Computed values

At the r2SCAN+U level, F3Mn (No. 15) shows a bulk modulus of 26 GPa.

At the r2SCAN level, fct CoPt shows a bulk modulus of 230 GPa.

According to r2SCAN, Ge3Nb12Sb (No. 202) has a bulk modulus of 182 GPa.

At the r2SCAN level, Mg3N2 (R-3c) shows a bulk modulus of 122 GPa.

At the r2SCAN+rVV10 level, F2O3Si2 (No. 9) shows a bulk modulus of 21 GPa.

At the r2SCAN level, BeF4Yb (No. 88) shows a bulk modulus of 97 GPa.

According to r2SCAN, LiP (P21/c) has a bulk modulus of 42 GPa.

At the r2SCAN level, GeLi2O4Sr (No. 121) shows a bulk modulus of 91 GPa.

At the r2SCAN level, BaH2I2Se (No. 62) shows a bulk modulus of 13 GPa.

According to r2SCAN, FrO6TaU (No. 13) (no spin) has a bulk modulus of 97 GPa.

According to r2SCAN, CdLa2O6Sn (No. 14) has a bulk modulus of 149 GPa.

At the r2SCAN level, Ga2KSn2 (No. 139) shows a bulk modulus of 42 GPa.